Q: What does r2SCAN meta-GGA give for AlFe8Zr3 (#160)?
A: The mean Bader charge (Zr) is 1.36 e, the mean Bader charge (Fe) is -0.59 e and the mean Bader charge (Al) is 0.61 e.

Q: What does r2SCAN+rVV10 give for Ba7AgGa5Se15 (P31c)?
A: The mean Bader charge (Ag) is 0.27 e, the mean Bader charge (Ba) is 1.48 e, the mean Bader charge (Ga) is 1.04 e and the mean Bader charge (Se) is -1.05 e.